Calculated properties

r²SCAN run on Mg2AgGaS4 [I-42m], (100) surface, 11.4 Å film finished: surface energy = 0.9 J/m^2
HSE06 run on TaNbNi [Fddd], (100) surface, 7.5 Å film (remark: doubtful: it includes the strain energy of another functional's geometry) finished: surface energy = 2.6 J/m^2
MACE-MPA-0 (machine-learned potential) run on rhombohedral Rh3Cu(11-20) slab [R-3m, rhombohedral], thickness t = 6.7 Å finished: surface energy = 2.2 J/m^2
LDA run on Sc3Pt2 [P-3m1], (10-10) surface, 3.9 Å film (remark: doubtful: it includes the strain energy of another functional's geometry) finished: surface energy = 2.0 J/m^2
r²SCAN run on tetragonal Ti4Pd4Au3(101) slab [I4/mmm, tetragonal], thickness t = 9.9 Å finished: surface energy = 2.2 J/m^2
LDA run on rhombohedral BaNi3(11-20) slab [R-3m, rhombohedral], thickness t = 4.1 Å (remark: doubtful: it includes the strain energy of another functional's geometry) finished: surface energy = 1.9 J/m^2
PBEsol run on rhombohedral Na2ScO6I(11-20) slab [R-3, rhombohedral], thickness t = 8.2 Å finished: surface energy = 1.4 J/m^2
HSE06 run on cubic TiNb2Mo(110) slab [F-43m, cubic], thickness t = 9.1 Å (remark: doubtful: it includes the strain energy of another functional's geometry) finished: surface energy = 2.2 J/m^2